Calculated properties

When the (11-20) inversion domain boundary with the IDB* structure in cadmium sulfide [No. 186] (with a periodicity of 30 Å) is calculated with r2SCAN (remark: not checked against measurements), the computed band gap without the fault is 1.640 eV.
We ran HSE06 on r2SCAN geometries on the T2 (I3) stacking fault on (0001) in gallium phosphide [No. 186] (with a periodicity of 51 Å) and found that its computed band gap without the fault is 2.179 eV.
We ran HSE06 on r2SCAN geometries on the intrinsic stacking fault (ISF) on (111) in silicon carbide [No. 216] (normal strain of +3% across the plane (positive = tensile), σ⊥ held at the resulting value and its work included, one per 52 Å in a periodic cell) (remark: not checked against measurements) and found that its computed band gap without the fault is 2.142 eV.
We ran HSE06 on r2SCAN geometries on the intrinsic stacking fault (ISF) on (111) in silicon [No. 227] (3% compressive strain normal to the plane, including the work done against the constant normal stress, periodic repeat of 52 Å) (remark: not checked against measurements) and found that its computed band gap without the fault is 0.846 eV.
We ran r2SCAN on the intrinsic stacking fault (ISF) on (111) in gallium antimonide [No. 216] (in-plane biaxial strain of −2% (negative = compressive), periodic array with 50 Å spacing) (remark: not checked against measurements) and found that its computed band gap without the fault is 0.543 eV.
We ran TASK on r2SCAN geometries on the coherent twin boundary on (111) in BAs [F-43m] (a rotation twin, under 3% tensile strain along the plane's normal, counting the work against that constant stress, repeated every 34 Å) (remark: not checked against measurements) and found that its computed band gap without the fault is 1.533 eV.
We ran r2SCAN on the coherent twin boundary on (111) in BN [F-43m] (a rotation twin, under 2% tensile biaxial strain in the plane, repeated every 36 Å) (remark: not checked against measurements) and found that its computed band gap without the fault is 4.888 eV.